DFT results

[LDA] rutile TiO2 with 1 Al for Ti and 1 F for O in 8 formula units, lowest arrangement found, (101) film clamped to the lattice of SnO2, space group P1, the ideal rutile cell's axes (remark: not checked against measurements; for one orientation of the dopants; the cell is polar, so this may be a frozen ferroelectric's response; undoped rutile TiO2 comes out much too soft; includes local shifts around the defects): ionic polarization from formal charges = 23.8 μC/cm²
[r²SCAN+rVV10] adsorbed OH on an isolated S-deficient MoS2 monolayer, one out of every 16 upper-face S atoms being absent, associative (non-dissociative) adsorption at 0.72 nm⁻²: deformation energy of the surface = 0.17 eV, deformation energy of the adsorbate = 0.01 eV, interaction energy of the deformed adsorbate and surface = -4.04 eV, nonlocal dispersion term of the adsorption energy = -0.16 eV, zero-point energy change on adsorption = 0.15 eV, highest harmonic wavenumber of the adsorbate = 3655 cm-1
[rev-vdW-DF2] surface reaction Ta(NH3)Br(a) → Ta(NH3)(a) + Br(a) on the N termination of ε-TaN(10-11) (remark: this method puts whole depositions too far uphill): reaction energy (each species adsorbed separately) = 0.04 eV
[HSE06 on r²SCAN geometries] amorphous InGaZnO4 of low density (5.24 g/cm³), O atom (bonded to 1 In, 2 Ga and 1 Zn; 3.80 Å from the defect) at an O vacancy holding one H (charge -1; as H on metal; the missing O was bonded to 1 Ga and 2 Zn; nearest metals Zn at 1.3 Å, Zn at 1.6 Å, Ga at 1.7 Å, In at 3.1 Å and Zn at 3.5 Å) (remark: such values missed their lab check; a learned potential made the glass; metals trap two of the electrons, and in HSE06 such forms are almost never as stable as charge +1): quadrupole coupling C_Q of ¹⁷O = -1.89 MHz
[PBE0-D3(BJ)//ωB97X-D3(BJ)] gaseous RuHCl3 (remark: a ground state's spin is unsure): energy of the triplet relative to the singlet = -4.0 kJ/mol
[r²SCAN-D4//ωB97X-D3(BJ)] electron-induced loss of a singly charged chlorine cation from gas-phase IrClBr2 leaving neutral IrBr2 and 2 free electrons (remark: not checked against measurements): thermochemical threshold energy at 0 K = 15.82 eV
[optB88-vdW//rev-vdW-DF2] formation of cyclo[CCCH2CH2CH(O)CHCH2CH2]* and H* from cyclo[CCH2CH2CHCH(O)CH2CH2CH]* on the Ir(211) facet (remark: not checked against measurements): reaction energy (each species adsorbed separately) = -0.49 eV
[PBE0-D3(BJ) on r²SCAN+rVV10 geometries] SiOCN glass (H atomic fraction 11%, model stoichiometry Si40O40N18C10H14), one Ar atom, lowest-energy solute site in one amorphous cell, centred 2.83 Å from the nearest atom of the solute-free host, minimum solute–host separation r(Ar–H) = 2.83 Å (remark: not checked against measurements; the glass is a bond-switching model): solution energy (from the free gas, negative if bound) = -0.27 eV
[LAK on r²SCAN geometries] a-InGaZnO (In:Ga:Zn = 1:1:2), Ga atom (bonded to 4 O; 2.25 Å from the defect) at interstitial H (charge -1; as a hydroxyl; nearest metals Ga at 2.3 Å, Zn at 2.4 Å, Zn at 2.5 Å, Ga at 2.6 Å and In at 2.8 Å) (remark: such values missed their lab check; a learned potential made the glass; metals trap two of the electrons, and in HSE06 such forms are almost never as stable as charge +1; includes a lasting rearrangement of the glass): quadrupole coupling C_Q of ⁷¹Ga = -17.5 MHz
[a mean-field microkinetic model on r²SCAN+rVV10//rev-vdW-DF2 (worse than guessing on published processes)] two-step (AB) thermal ALD of Mo on single-crystal Mo(321), A = Mo(C6H6)2, B = HCOOH, doses: 10 Pa for 2 s then 100 Pa for 10 s, with 5 s purges (remark: this model missed its lab check; every site acts as a step edge in the model; the precursor already loosens a ligand as it lands; the model has no sink for the precursor's carbon, so any that stays limits growth; saturation is unsure, as dense layers rebuild the surface; no growth of Mo, with solid MoO2 favoured; that may be false, as this functional puts deposition too far uphill): net Mo growth per cycle (200 °C) = 0.045 atoms/nm²
[r2SCAN] heterostructure of two (110)-oriented body-centered cubic molybdenum leads separated by 4 atomic planes of (001)-oriented TiC in the rock-salt structure, films in order from the bottom, supercell of 7/5/7 surface cells, strained ≤ 2% to match, close-packed rows of each film at 9° then 9° to those of the film below (remark: an idealized interface): net Bader charge per area of the lower Mo = 2.1 e/nm², net Bader charge per area of the TiC = -4.2 e/nm², net Bader charge per area of the upper Mo = 2.1 e/nm²
[r2SCAN] a-InGaZnO (In:Ga:Zn = 4:2:3), O atom (bonded to 2 In and 2 Ga; to 1 In and 3 Ga without the defect; 3.93 Å from the defect) at interstitial H (charge +1; as a hydroxyl; nearest metals Ga at 2.3 Å, Zn at 2.4 Å, Ga at 2.8 Å, In at 3.1 Å and Zn at 3.2 Å) (remark: not checked against measurements; a learned potential made the glass; without the cell's charged background, about 0.2 eV higher per unit of positive charge; with the core hole its sign may differ): initial-state O 1s binding-energy shift (relative to its element's mean in the defect-free film) = 0.05 eV, initial-state O 1s binding-energy shift (relative to the same atom without the defect) = -0.27 eV
[optB88-vdW//rev-vdW-DF2] scission of surface-bound CH3NC(CH3)(O)NCH3 into surface-bound CH3NC(CH3)O and CH3N on Ru(10-15) (remark: not checked against measurements): reaction energy (each species adsorbed separately) = -1.47 eV
[HSE06] Cl_O defect in a-In-Ga-Zn-O with a cation ratio of In:Ga:Zn = 4:1:1, parent site O, CN = 4: Zn 1.96 Å, In 2.09 Å, In 2.14 Å, In 2.20 Å, Fermi level: CBM, references: ½Cl2, ½O2 (remark: a learned potential made the glass; not checked against measurements; one site in one model; includes a lasting rearrangement of the glass): formation energy (charge +1) = 1.64 eV
[HSE06] amorphous Al2O3 on amorphous InGaZnO4, O atom (bonded to 3 Al at 1.77 to 1.80 Å; 2.7 Å from the defect's centre; 1.5 Å into the amorphous Al2O3 from the interface) at an O vacancy with added N (charge +1; 0.1 Å into the amorphous InGaZnO4 from the interface) in a stack (remark: one small model of the interface; includes a wider rearrangement of the stack): intrinsic-atomic-orbital (IAO) charge of O (ground state) = -0.90 e
[HSE06 (relaxed in HSE06)] O vacancy holding two H in amorphous In-Ga-Zn oxide (In:Ga:Zn = 3:2:1), averaged over sites (remark: a learned potential made the glass; not checked against measurements; the RPA puts such levels lower in energy): transition level below conduction band (+2/0) = -0.70 eV, transition level below conduction band (+2/0, after any downhill hop at each charge) = -0.64 eV